formula & case & method & remark & result \\
\hline
clean ruthenium (0001) surface & reaction CH3O3S* → CH3* + O3S* at a full inhibitor layer of methanesulfonic acid (bound by MeSO3H → CH3SO3* + ½ H2; 5.7 per nm²), 1.57 nm² surface unit cell & transition-state theory on optB88-vdW//r2SCAN+rVV10 & r2SCAN+rVV10 missed its lab check on layers' densities and losses; a product that is written as adsorbed lies loose; faster ways of decomposing weren't searched; the product can fall back, so it assumes a further step that takes 1 s; the products may lie far above their lowest places & log10 of the net rate per site in s⁻¹, ignoring competing reactions (150 °C) -11.5; log10 of the net rate per site in s⁻¹, ignoring competing reactions (250 °C) -9.3; log10 of the net rate per site in s⁻¹, ignoring competing reactions (350 °C) -7.8; log10 of the net rate per site in s⁻¹, ignoring competing reactions (450 °C) -6.7 \\
methylated amorphous SiO2 (a model of SiOCH), with 2.8 Si-CH3 and 1.4 OH per nm² & reaction O-H* + Si2Cl6 → O-Si(SiCl3)Cl2* + HCl at a full inhibitor layer of (dimethylamino)trimethylsilane (bound by SiMe3(NMe2) + H* → SiC3H9* + C2H7N; 0.7 per nm²), 1.45 nm² cell, gas at 10 Pa & transition-state theory on r2SCAN+rVV10 & not checked against measurements; one patch of a glass that a learned potential made; the slab may have a lower form; with estimated vibrations & log10 of the net rate per site in s⁻¹, ignoring competing reactions (250 °C) -10.4; log10 of the net rate per site in s⁻¹, ignoring competing reactions (400 °C) -8.4; log10 of the net rate per site in s⁻¹, ignoring competing reactions (550 °C) -7.2 \\
β-Si3N4(0001) surface terminated with 6.0 OH nm⁻² and 6.0 NH nm⁻² & reaction Ru(tmm)(CO)3 → Ru(tmm)(CO)2* + CO (Ru(tmm)(CO)3 = tricarbonyl(trimethylenemethane)ruthenium) at a full inhibitor layer of bis(dimethylamino)dimethylsilane (bound by SiMe2(NMe2)2 + H* → SiC4H12N* + C2H7N; 2.0 per nm²), lateral cell area 1.50 nm², under 10 Pa of gas & transition-state theory on optB88-vdW//r2SCAN+rVV10 & not checked against measurements; from a constrained structure, not a true saddle; the final products' energy is unknown; the slab has a lower form; with estimated vibrations & log10 of the net rate per site in s⁻¹, ignoring competing reactions (150 °C) -38.1; log10 of the net rate per site in s⁻¹, ignoring competing reactions (250 °C) -30.8; log10 of the net rate per site in s⁻¹, ignoring competing reactions (350 °C) -25.9 \\
amorphous Al2O3 surface with an OH density of 7.2 nm⁻² & reaction [C6H6N]* + MoOCl4 → Cl* + [C6H6N]MoOCl3 at a full inhibitor layer of aniline (bound by aniline + OH* → C6H6N* + H2O; 4.5 per nm²), lateral cell area 1.11 nm², under 10 Pa of gas & transition-state theory on r2SCAN+rVV10 & not checked against measurements; a higher saddle may lie on the way; from a constrained structure, not a true saddle; in the adsorbed product the ligand only bridges to the surface; one patch of a glass that a learned potential made; the adsorbed precursor is ionized, so this holds only at about one per cell; the constraint may raise the top; the slab has a lower form; with estimated vibrations & log10 of the net rate per site in s⁻¹, ignoring competing reactions (250 °C) -26.2; log10 of the net rate per site in s⁻¹, ignoring competing reactions (400 °C) -20.5; log10 of the net rate per site in s⁻¹, ignoring competing reactions (550 °C) -16.8 \\
amorphous HfO2 surface with an OH density of 6.7 nm⁻² & reaction MoO2Cl2 → MoO2Cl* + Cl* at a full inhibitor layer of butylphosphonic acid (bound by BuPO3H2 + OH* → PC4H10O3* + H2O; 3.3 per nm²), less one molecule per cell,, lateral cell area 1.19 nm², under 10 Pa of gas & transition-state theory on optB88-vdW//r2SCAN+rVV10 & not checked against measurements; one patch of a glass that a learned potential made; the product can fall back, so it assumes a further step that takes 1 s; with estimated vibrations & log10 of the net rate per site in s⁻¹, ignoring competing reactions (250 °C) -4.1; log10 of the net rate per site in s⁻¹, ignoring competing reactions (400 °C) -6.3; log10 of the net rate per site in s⁻¹, ignoring competing reactions (550 °C) -7.6 \\
clean tungsten (110) surface & reaction Ta(NtBu)(NMe2)3 → Ta(NtBu)(NMe2)2* + NMe2* (Ta(NtBu)(NMe2)3 = (tert-butylimido)tris(dimethylamido)tantalum) at a full inhibitor layer of (dimethylamino)trimethylsilane (bound by SiMe3(NMe2) → SiC5H14N* + ½ H2; 2.0 per nm²), less one molecule per cell,, lateral cell area 1.48 nm², under 10 Pa of gas & transition-state theory on optB88-vdW//r2SCAN+rVV10 & not checked against measurements; the product can fall back, so it assumes a further step that takes 1 s; with estimated vibrations & log10 of the net rate per site in s⁻¹, ignoring competing reactions (150 °C) 0.0; log10 of the net rate per site in s⁻¹, ignoring competing reactions (250 °C) -1.5; log10 of the net rate per site in s⁻¹, ignoring competing reactions (350 °C) -4.3 \\